| crystal | space group | functional | result |
|---|---|---|---|
| CrCoAl5 | P4/mmm | r2SCAN | resistivity times mean free path along worst axis 18.6 ×10⁻¹⁶ Ω m²; spin polarisation of current 24 % |
| Hf2ZnGa | P4/mmm | r2SCAN | resistivity times mean free path along worst axis 21.1 ×10⁻¹⁶ Ω m² |
| CaGeSi | C2/m, #12 | r2SCAN | resistivity times mean free path along worst axis 73.2 ×10⁻¹⁶ Ω m² |
| barium manganese scandium oxide Ba₃Mn₂ScO₉ | P3̄m1, #164 | r2SCAN+U | resistivity times mean free path along worst axis 82.4 ×10⁻¹⁶ Ω m²; spin polarisation of current -100 % |
| intermetallic ScMgIn | P6₃/mmc, #194 | r2SCAN | resistivity times mean free path along worst axis 18.4 ×10⁻¹⁶ Ω m²; spin polarisation of current -13 % |
| BaRh3Pb6 | Cmcm | r2SCAN | resistivity times mean free path along worst axis 136 ×10⁻¹⁶ Ω m² |
| intermetallic PtCu₁₄Au | Amm2, #38 | r2SCAN | resistivity times mean free path along worst axis 12.1 ×10⁻¹⁶ Ω m² |
| ZrZnIn | P63/mmc | r2SCAN | resistivity times mean free path along worst axis 46.9 ×10⁻¹⁶ Ω m² |
| lanthanum palladium indium germanide La₂Pd₃InGe₄ | P4̄m2, #115 | r2SCAN | resistivity times mean free path along worst axis 43.9 ×10⁻¹⁶ Ω m² |
| lanthanum manganese iridium silicide La₂Mn₃IrSi₄ | P4̄m2, #115 | r2SCAN | resistivity times mean free path along worst axis 35.2 ×10⁻¹⁶ Ω m²; spin polarisation of current 3 % |
| intermetallic Sc₄RuIr₂Sn | R3̄m, #166 | r2SCAN | resistivity times mean free path along worst axis 22.8 ×10⁻¹⁶ Ω m² |
| intermetallic Pt₂Sn | I4/mmm, #139 | r2SCAN | resistivity times mean free path along worst axis 11.4 ×10⁻¹⁶ Ω m² |
| intermetallic Sc₃Ag₄Ga₂ | C2/m, #12 | r2SCAN | resistivity times mean free path along worst axis 21.0 ×10⁻¹⁶ Ω m² |
| intermetallic La₂Ag₂Al₃ | C2/m, #12 | r2SCAN | resistivity times mean free path along worst axis 24.3 ×10⁻¹⁶ Ω m² |
| intermetallic La₂Ru | Pnma, #62 | r2SCAN | resistivity times mean free path along worst axis 61.8 ×10⁻¹⁶ Ω m² |
| intermetallic Zn₃Al | P4/mmm, #123 | r2SCAN | resistivity times mean free path along worst axis 6.38 ×10⁻¹⁶ Ω m² |
| intermetallic Nb₄Rh₅Ir | P1̄, #2 | r2SCAN | resistivity times mean free path along worst axis 16.6 ×10⁻¹⁶ Ω m² |
| molybdenum silicide Mo₅Si₃ | P6₃/mcm, #193 | r2SCAN | resistivity times mean free path along worst axis 16.4 ×10⁻¹⁶ Ω m² |
| intermetallic Mg₄Rh₃Cu | I4/mmm, #139 | r2SCAN | resistivity times mean free path along worst axis 16.3 ×10⁻¹⁶ Ω m² |
| La2Au4Zn3Ge | P-4m2 | r2SCAN | resistivity times mean free path along worst axis 53.9 ×10⁻¹⁶ Ω m² |
| strontium platinum germanide Sr₂PtGe₂ | C2/m, #12 | r2SCAN | resistivity times mean free path along worst axis 59.1 ×10⁻¹⁶ Ω m² |
| NiSrAsH | P4/nmm, #129 | r2SCAN | resistivity times mean free path along worst axis 332 ×10⁻¹⁶ Ω m² |
| platinum gallium germanide Pt₃Ga₂Ge | P2₁/m, #11 | r2SCAN | resistivity times mean free path along worst axis 41.6 ×10⁻¹⁶ Ω m² |
| zirconium titanium silicide Zr₂Ti₃Si₄ | P2₁/c, #14 | r2SCAN | resistivity times mean free path along worst axis 25.4 ×10⁻¹⁶ Ω m² |